DFT results

Compound; Case; Functional; Remark; Result
α-cristobalite SiO2(101) hydroxylated with 4.9 single silanols per nm², with F in place of 1.2 OH per nm²; 1.63 nm² surface cell; HSE06//r²SCAN+rVV10; -; "highest occupied energy level of the slab with respect to vacuum -9.27 eV; absolute conduction band edge energy of the slab (vacuum scale) -1.46 eV"
a-InGaZnO4 (cooling rate 3 K/ps); "O atom (bonded to 1 In, 1 Ga and 1 Zn; 3.40 Å from the defect) at an O vacancy holding one H (charge +1; as H on metal; the missing O was bonded to 1 Ga and 2 Zn; nearest metals Ga at 1.5 Å, Zn at 2.0 Å, Zn at 2.6 Å, Ga at 2.9 Å and Ga at 2.9 Å)"; HSE06 on r²SCAN geometries; "such values missed their lab check; a learned potential made the glass; includes a lasting rearrangement of the glass"; ¹⁷O quadrupolar coupling constant C_Q -4.98 MHz